Calculated properties

formula	case	functional	ΔE for cation relaxation from the neutral equilibrium structure [eV]
gaseous In(OH)(Me-amd)2	name: bis(N,N'-dimethylacetamidinato)(hydroxo)indium	ωB97M-V//ωB97X-D3(BJ)	-0.44
gaseous Fe(iPr-amd)2	name: bis(N,N'-diisopropylacetamidinato)iron	ωB97M-V//ωB97X-D3(BJ)	-0.27